Calculated properties

[PBEsol] AuNSr2 (No. 166): formation enthalpy = -0.6 eV atom⁻¹
[PBEsol] Al2BInSb4 (No. 38): DOS near E_F (about ±0.2 eV) = 0.067 states/eV per atom, Hill-averaged shear modulus G_H = 29.14 GPa, polycrystalline Young's modulus (Hill) = 74.27 GPa, Voigt-Reuss-Hill Poisson ratio ν_VRH = 0.274, Vickers hardness H_V from an empirical formula = 4.401 GPa, longitudinal acoustic velocity (polycrystalline average) = 4.308 km s⁻¹
[B1WC] Mg3STe3Zn (No. 160), on the lattice of Cd3ZnSTe3: calculated band gap = 2.1 eV
[r2SCAN] SnGe7 (R3): atomic volume = 22 Å³/atom